Calculated properties

Crystal	Space group	System	Method	Remark	Result
HfB2	P6/mmm	F hopping between interstitial positions	r2SCAN+rVV10 on rescaled r2SCAN geometries	not checked against measurements	3D migration energy barrier E_m without zero-point correction 2.16 eV; migration energy E_m for three-dimensional diffusion including r2SCAN ZPE 2.13 eV
Ni2Si	Pnma	P migration by the interstitial mechanism, at rest P takes a site of Si and pushes that atom out	r2SCAN+rVV10 on rescaled r2SCAN geometries	not checked against measurements; the lowest interstitial has a host atom off its site, which may take a high barrier to reach; in the undisturbed crystal it would dissolve less, bind to vacancies more strongly and perhaps move faster; the small cell strains the saddle, raising its energy; reaching this path from the most stable site may cost more	3D migration energy barrier E_m without zero-point correction 1.07 eV; migration energy E_m for three-dimensional diffusion including r2SCAN ZPE 1.06 eV
Au	Fm-3m	C hopping between interstitial positions	RPBE on rescaled r2SCAN geometries	the same calculation in r2SCAN missed its lab check on diffusivities	3D migration energy barrier E_m without zero-point correction 0.52 eV; migration energy E_m for three-dimensional diffusion including r2SCAN ZPE 0.49 eV
NbB2	P6/mmm	F hopping between interstitial positions	PBEsol on rescaled r2SCAN geometries	not checked against measurements; the real crystal is probably full of vacancies, unlike this ideal one	3D migration energy barrier E_m without zero-point correction 1.11 eV; migration energy E_m for three-dimensional diffusion including r2SCAN ZPE 1.08 eV
AlIr	Pm-3m	Br hopping between interstitial positions	RPBE on rescaled r2SCAN geometries	not checked against measurements; the real crystal is probably full of vacancies, unlike this ideal one; the small cell strains the interstitial, raising its energy; the small cell strains the saddle, raising its energy; the path seems to pass a lower site, so the real barrier is higher	3D migration energy barrier E_m without zero-point correction 0.94 eV; migration energy E_m for three-dimensional diffusion including r2SCAN ZPE 0.93 eV
Al3Nb	I4/mmm	Cl hopping between interstitial positions	PBEsol on rescaled r2SCAN geometries	not checked against measurements	3D migration energy barrier E_m without zero-point correction 0.89 eV; migration energy E_m for three-dimensional diffusion including r2SCAN ZPE 0.88 eV
HfN	Fm-3m	Ar hopping between interstitial positions, at rest Ar takes a site of N and pushes that atom out	PBEsol on rescaled r2SCAN geometries	not checked against measurements; the small cell strains the interstitial, raising its energy; the small cell strains the saddle, raising its energy	3D migration energy barrier E_m without zero-point correction 1.74 eV; migration energy E_m for three-dimensional diffusion including r2SCAN ZPE 1.73 eV
NbN	P-6m2	C hopping between interstitial positions, at rest C takes a site of N and pushes that atom out	RPBE on rescaled r2SCAN geometries	not checked against measurements	3D migration energy barrier E_m without zero-point correction 2.81 eV; migration energy E_m for three-dimensional diffusion including r2SCAN ZPE 2.77 eV
Al2Au	Fm-3m	S hopping between interstitial positions, at rest S takes a site of Au and pushes that atom out	DFT-r2SCAN	not checked against measurements; the lowest interstitial has a host atom off its site, which may take a high barrier to reach; in the undisturbed crystal it would dissolve less, bind to vacancies more strongly and perhaps move faster	3D migration energy barrier E_m without zero-point correction 0.78 eV; migration energy for three-dimensional diffusion including zero-point energy 0.78 eV
Ta2C	P-3m1	O hopping between interstitial positions	r2SCAN+rVV10 on rescaled r2SCAN geometries	not checked against measurements	3D migration energy barrier E_m without zero-point correction 4.78 eV; migration energy E_m for three-dimensional diffusion including r2SCAN ZPE 4.72 eV
MoSi2	I4/mmm	H hopping between interstitial positions	RPBE on rescaled r2SCAN geometries	not checked against measurements	3D migration energy barrier E_m without zero-point correction 0.76 eV; migration energy E_m for three-dimensional diffusion including r2SCAN ZPE 0.72 eV
AlNi3	Pm-3m	He hopping between interstitial positions	r2SCAN+rVV10 on rescaled r2SCAN geometries	not checked against measurements; run without spin, though r2SCAN would give the crystal moments	3D migration energy barrier E_m without zero-point correction 0.70 eV; migration energy E_m for three-dimensional diffusion including r2SCAN ZPE 0.71 eV